Computed values

compound & symmetry & method & result & experimental value \\
\hline
A15 Mo3Ge & Pm-3n & r2SCAN+DMFT at 600 K with a fixed double counting, paramagnetic & gap in the paramagnetic DMFT spectral function 0.0 eV; mass renormalisation factor within DMFT 1.10; electronic specific heat coefficient γ per formula unit from dynamical mean-field theory 5.1 mJ/(mol K²); DMFT local moment μ$_{loc}$ (instantaneous) 1.738 μ_B & band gap = 0 eV (A15, a metal, no gap) \\
Heusler Fe$_2$TiAl & - & PBEsol+DMFT at 600 K with a fixed double counting, paramagnetic & gap in the paramagnetic DMFT spectral function 0.0 eV; mass renormalisation factor within DMFT 1.54; electronic specific heat coefficient γ per formula unit from dynamical mean-field theory 20.9 mJ/(mol K²); largest equal-time local moment ⟨m_z²⟩^(1/2) from dynamical mean-field theory (DMFT) 1.75 μ_B; largest long-time local moment (z component, paramagnetic DMFT) 0.46 μ_B & - \\
tetragonal Hf$_4$NiGa & P4/mcc & r2SCAN+DMFT at 600 K with a fixed double counting, paramagnetic & gap in the paramagnetic DMFT spectral function 0.0 eV; mass renormalisation factor within DMFT 1.01; electronic specific heat coefficient γ per formula unit from dynamical mean-field theory 14.3 mJ/(mol K²); largest equal-time local moment ⟨m_z²⟩^(1/2) from dynamical mean-field theory (DMFT) 1.02 μ_B; largest long-time local moment (z component, paramagnetic DMFT) 0.04 μ_B & - \\
triclinic Fe$_2$Co$_{13}$ & P$\bar{1}$ & r2SCAN+DMFT at 600 K with a fixed double counting, paramagnetic & gap in the paramagnetic DMFT spectral function 0.0 eV; largest equal-time local moment ⟨m_z²⟩^(1/2) from dynamical mean-field theory (DMFT) 2.29 μ_B; largest long-time local moment (z component, paramagnetic DMFT) 1.56 μ_B & - \\